Simulation summary

| Compound | System | Functional | Remark | Quadrupole coupling C_Q of ¹¹⁵In [MHz] | Field-gradient asymmetry η |
|---|---|---|---|---|---|
| a-InGaZnO4 | In atom (bonded to 6 O; 3.88 Å from the defect) at an O vacancy holding one H (charge +1; as H on metal; the missing O was bonded to 1 In, 1 Ga and 1 Zn; nearest metals Zn at 2.0 Å, Ga at 2.0 Å, In at 2.5 Å, Ga at 2.7 Å and Ga at 3.1 Å) | r²SCAN | such values missed their lab check, which had only other elements; a learned potential made the glass | -98 | 0.59 |